Calculated properties

r²SCAN+rVV10 gives Nb₂CuSe₆ (C2/m, No. 12) an energy of formation of -0.70 eV per atom.
DFT-r2SCAN predicts that Pt₄Pd₃Zr₂ (C2/m, No. 12) has a shear modulus of 78.5 GPa, a Young's modulus of 210 GPa, a Poisson ratio of 0.33, a density of 14.6 g/cm³, a hydrostatic bulk modulus of 211 GPa and a universal anisotropy index of 0.62.